| crystal | symmetry | case | functional | remark | result |
|---|---|---|---|---|---|
| Al2O3 (amorphous, 7.2 surface F per nm²) | - | surface O atom (bonded to 3 Al; 3.7 Å below the adsorbate-free surface's top heavy atom) beside intact adsorbed AlEt3, areal coverage of 0.90 per square nanometer | PBEsol ΔSCF on r2SCAN+rVV10 geometries | its lab check passed, but had no case like this; one small patch, and a learned potential made the glass; the surface is metastable, as it has a lower form; partly dissociated, with a bond stretched by over 18%; a bond of the surface opens | O 1s binding energy (referenced to the vacuum level of the adsorbate-free surface, calibrated to one measured line) 537.47 eV; O 1s relative binding energy (substrate line set to zero) -0.27 eV |
| dissociative electron ionisation of an isolated TeO2F molecule giving neutral TeOF, O⁺ and 2 outgoing electrons | - | - | ωB97M-V//ωB97X-D3(BJ) | not checked against measurements | 0 K thermochemical limit for the reaction 16.24 eV |
| hydrogen-terminated Ge(111) surface | - | reaction GeH3(g) + H* → GeH4(g) (abstraction by a radical) at a surface Ge atom, slab model with a 1.25 nm² lateral cell | HSE06-D3(BJ)//r2SCAN+rVV10 with a CCSD(T) cluster correction | not checked against measurements | E_ads before reaction (negative = bound) -0.22 eV; reaction energy from separated reactants to separated products -0.58 eV; E(adsorbed products) − E(separated reactants), before desorption -0.77 eV; energy cost of desorbing the gaseous product from the surface 0.19 eV |
| the aqueous cleavage of the Si-O bond of Si(OH)3-OAl(OH)2(H2O) (a cluster model of a silicate of Al) by H3PO4 | - | 3 further explicit waters, etchant at 1 mol/L, associative path | ωB97M-V/SMD//B3LYP-D4 | this method missed its lab check; includes the metal's uptake of water; the metal may hold too few waters; forms with a further bridge, which can be much lower, were left out | ΔG of the product complex vs. separated reactants (25 °C) -2.3 kJ mol⁻¹ |
| HCN/Ru(10-11) | - | - | RPBE//rev-vdW-DF2 | the same calculation in rev-vdW-DF2 missed its lab check | adsorbate binding energy (negative = attractive) -1.60 eV; E_form (ref. CH4(g), NH3(g), H2(g)) 1.60 eV |
| vacant O site in amorphous In–Ga–Zn oxide (In:Ga:Zn = 1:1:4) | - | mean of the values at the individual sites | HSE06 | a learned potential made the glass; not checked against measurements; the RPA puts such levels lower in energy; some of its traps are shallow in r2SCAN, and may ionise in a larger cell | (2+/0) transition level below the conduction band -0.01 eV; position of the +2/0 charge-state transition below the conduction band bottom, once each charge state has taken any downhill hop -0.15 eV; depth of the +2/0 charge-transition level below the conduction-band minimum, same site for both charge states 0.18 eV |
| gas-phase reaction GeH3(NCO) → GeH2 + HNCO | - | - | CCSD(T)//PBE0-D3(BJ) | not checked against measurements | enthalpy change of the reaction at 298 K 184.9 kJ mol⁻¹ |
| interstitial Li atom in borosilicate glass with a B:Si ratio of 4:15 | - | q = +1 e, Fermi level in mid-gap, arithmetic mean over the global-minimum sites of the cells | DD-PBE0 on r2SCAN geometries | not checked against measurements; the glass is a bond-switching model | solution energy (atomic Li reference) -3.90 eV |
| a-SiO2 slab with 4.1 surface OH per nm² | - | reaction O-H* + Hf(OtBu)4 → O-Hf(OtBu)3* + tBuOH (Hf(OtBu)4 = tetrakis(tert-butoxo)hafnium) at a full inhibitor layer of acetic acid (bound by AcOH + OH* → C2H3O2* + H2O; 3.4 per nm²), at a gas pressure of 10 Pa, in a 1.45 nm² simulation cell | transition-state theory on r2SCAN+rVV10 | not checked against measurements; an unconfirmed saddle; one patch of a glass that a learned potential made; the slab has a lower form; with estimated vibrations | Arrhenius Ea of the reaction from the adsorbed state at 250 °C 0.77 eV; base-10 logarithm of the Arrhenius A factor for reaction from the adsorbed precursor state in s⁻¹ at 250 °C 13.1; log10 of the rate constant from the adsorbed state in s⁻¹ at 250 °C 5.7; log10 kr (reverse reaction, kr in s⁻¹) at 250 °C 12.6; log10 of the reactive sticking probability at 250 °C -5.7 |
| Ni12P5 | I4/m, No. 87 | - | r2SCAN+rVV10//rev-vdW-DF2 | not checked against measurements; has imaginary modes | ΔEf (from solid Ni and black phosphorus) -0.49 eV/atom |
| aqueous species Bi(HO2)2(H2O)4⁺ | - | roughly octahedral, singlet, ligand bound by 2 O, protonated at O ×2; ligand, in any protonation state: peroxide | ωB97M-V/SMD//B3LYP-D4 with no outer waters | - | q_IAO(Bi) 1.76 e; IAO ligand charge q(HO2), mean per ligand -0.60 e; IAO group charge averaged over the water ligands 0.11 e; maximum hydrogen IAO charge 0.435 e |
| InGaZnO4 (amorphous, low density, 5.53 g/cm³) | - | O atom (neighbours Ga at 1.82 Å (which has 4 O), Ga at 1.89 Å (5 O), Zn at 2.01 Å (5 O)), melt-quench model no. 6, without defects | r²SCAN | not checked against measurements; a learned potential made the glass | initial-state ΔBE(O 1s) vs. the O mean in the defect-free film -0.36 eV |